Calculated properties

With rev-vdW-DF2, we obtain for rhombohedral bismuth selenide Bi<sub>3</sub>Se<sub>4</sub> (R-3m, no. 166) (+1% strain applied along the [0001] axis) a computed band gap of 0.0 eV. Calculations on Fe2Mn3Pt2Ni (Pmm2) with GGA-PBEsol yield a longest Pt–neighbour distance in the first coordination sphere of 2.995 angstrom. Calculations on monoclinic intermetallic Ti<sub>4</sub>NbMo<sub>3</sub>Fe<sub>4</sub> (P2/m, no. 10) (under 16 GPa pressure) with r²SCAN yield a cell parameter a of 5.028 angstrom, a lattice parameter b of 5.016 angstrom, a unit-cell parameter c of 6.489 angstrom, a ρ of 8.072 g/cc, a mean NN distance of 2.493 angstrom and a shortest Fe–neighbor distance in the first coordination shell of 2.388 angstrom. With PBEsol+DMFT, we obtain for rhombohedral intermetallic Pt<sub>3</sub>Mn<sub>4</sub> (R3, no. 146) (under 20 GPa pressure) (remark: not the ground state) a largest screened d-shell local moment in the paramagnetic phase of 1.208 μB, a largest instantaneous d-shell magnetic moment of 2.390 μB and a m*/m<sub>band</sub> of 2.451. With r²SCAN, we obtain for monoclinic BaSiSe<sub>3</sub> (C2/m, no. 12) an effective mass of electrons of 0.73 m₀. With GGA-PBEsol, we obtain for tetragonal CrGeAl<sub>2</sub> (I4/mmm, no. 139) (under 10 GPa pressure) a cell parameter a of 3.650 angstrom, a unit-cell parameter c of 7.931 angstrom, a ρ of 5.612 g/cc, a mean NN distance of 2.581 angstrom, a shortest Al–neighbor distance in the first coordination shell of 2.581 angstrom and a longest Al–neighbour distance in the first coordination sphere of 2.695 angstrom. Calculations on Pt5AgP (P4/mmm) with HSE yield a computed band gap of 0.0 eV. With HSEsol, we obtain for orthorhombic intermetallic GdCu<sub>2</sub> (Imma, no. 74) (-1.5% biaxial strain parallel to (001)) a computed band gap of 0.0 eV. Calculations on trigonal vanadium cobalt silicide VCo<sub>4</sub>Si<sub>5</sub> (P3m1, no. 156) with MACE-MPA-0 (machine-learned potential) yield a stiffness matrix element C44 of 73.21 GPa, an isotropic Poisson ratio (VRH) of 0.363, a polycrystalline P-wave velocity of 6.433 km/s, a polycrystalline shear wave velocity of 2.983 km/s and a Θ<sub>D</sub> (elastic) of 424.8 K. With HSE, we obtain for tetragonal lead cadmium telluride PbCdTe<sub>2</sub> (P-4m2, no. 115) a computed band gap of 1.1 eV. Calculations on orthorhombic scandium(III) sulfide (Sc<sub>2</sub>S<sub>3</sub>) (Fddd, no. 70) with HSE yield a computed band gap of 2.0 eV. When it is measured, the band gap is 2.8 eV. Calculations on C5H3I2N (Fmm2) (at 3 GPa) with r²SCAN+D3(BJ) yield an orientationally averaged effective hole mass (harmonic average) of 0.759 m₀. Calculations on rhombohedral intermetallic MnCo<sub>3</sub> (R-3m, no. 166) with PBEsol+DMFT yield a largest screened d-shell local moment in the paramagnetic phase of 2.874 μB and a largest instantaneous d-shell magnetic moment of 3.265 μB. Calculations on rhombohedral cesium rubidium tin oxide CsRbSn<sub>2</sub>O<sub>3</sub> (R-3m, no. 166) (shear strain of +2.4% between the [1-100] and [0001] directions) with GGA-PBEsol yield an orientationally averaged effective hole mass (harmonic average) of 0.206 m₀, a strain energy per atom of 0.593 meV atom⁻¹ and a shearing stress (τ) of 0.327 GPa. Calculations on Mo3S2Se2Te2 (P3m1) with LDA (remark: doubtful: it includes the strain energy of another functional's geometry) yield a formation energy per atom of -0.6 eV/atom. Calculations on hexagonal tungsten diselenide (WSe<sub>2</sub>) (P-6m2, no. 187) (shear strain of +5.4% between the [11-20] and [1-100] directions) with r²SCAN yield a computed smallest direct gap of 1.617 eV. As measured, unstrained WSe2 (2H, P63/mmc) has a smallest direct gap of 1.71 eV (77 K, A exciton transition energy, exciton binding not added). With r²SCAN+rVV10, we obtain for YGaI2Cl2 (P-1) (+2% biaxial strain in the (001) plane, other dimensions held) (remark: doubtful) an effective mass of electrons of 1.42 m₀. Calculations on tetragonal intermetallic GdPdSn<sub>2</sub> (P4/nmm, no. 129) with GGA-PBEsol yield a magnetic moment per atom of 1.8 μB per atom. With GW (G0W0@PBE), we obtain for triclinic C<sub>22</sub>H<sub>24</sub>S<sub>4</sub> (P-1, no. 2) a computed smallest direct gap of 3.464 eV. Calculations on ScAg2O4 (I41/a) (-1% biaxial strain in the (001) plane) with r²SCAN (remark: doubtful: the average over energy may be far from the value at the Fermi level itself, and can even change the other way) yield an electronic density of states near the Fermi level (within about 0.4 eV) of 0.503 states/eV per atom. Calculations on PbGeAs2 (I-42d) (at 4 GPa) with r²SCAN yield a volume of 24 Å^3/atom. Calculations on FeSi (Pm-3m) (+1.5% biaxial strain in the (111) plane) with r²SCAN yield a computed band gap of 0.0 eV. In the lab, unstrained FeSi (B20, P213) shows a band gap of 0.06 eV (approximate value). With PET-OMat-S (machine-learned potential), we obtain for rhombohedral FeCuP<sub>2</sub>O<sub>6</sub> (R3, no. 146) a volume of 15 Å^3/atom. Calculations on cubic niobium gallium germanide Nb<sub>6</sub>GaGe (Pm-3, no. 200) with GGA-PBEsol yield a volume of 17 Å^3/atom. Calculations on La2Rh2PdSn3 (Amm2) (+1% biaxial strain in the (001) plane) with r²SCAN yield an electronic density of states near the Fermi level (within about 0.2 eV) of 0.616 states/eV per atom, a strain energy per atom of 1.604 meV atom⁻¹ and an average in-plane normal stress (+ tensile, − compressive) of 1.021 GPa. Calculations on rhombohedral cesium sodium phosphide CsNa<sub>2</sub>P (R3m, no. 160) with PBE0 yield a computed smallest direct gap of 1.226 eV. Calculations on KPH (P1) with GGA-PBEsol yield a lowest q = 0 optical phonon frequency ν<sub>opt</sub> (minus sign if imaginary) of 94.76 1/cm. With r²SCAN, we obtain for Ag12CuIn3 (P4/mmm) (+2.4% uniaxial strain along [110]) (remark: doubtful) a strain energy per atom of 2.978 meV atom⁻¹. Calculations on RbKMgSnTe4 (P4222) with MACE-MPA-0 (machine-learned potential) yield a polycrystalline shear wave velocity of 1.339 km/s and a Θ<sub>D</sub> (elastic) of 134.9 K. With GGA-PBEsol, we obtain for orthorhombic magnesium germanide (Mg<sub>2</sub>Ge) (Pnma, no. 62) (-1.6% biaxial strain parallel to (001)) an electronic density of states near the Fermi level (within about 0.4 eV) of 0.229 states/eV per atom, a strain energy per atom of 3.682 meV atom⁻¹ and an average in-plane normal stress (+ tensile, − compressive) of -1.851 GPa. With PET-OMat-S (machine-learned potential), we obtain for MnZnF4 (Pnc2) (remark: not the ground state) a bulk modulus of 82 GPa. With PBE+U, we obtain for orthorhombic calcium europium nickel germanide Ca<sub>3</sub>EuNi<sub>4</sub>Ge<sub>3</sub> (Cmcm, no. 63) a maximum local spin moment of 6.710 μB.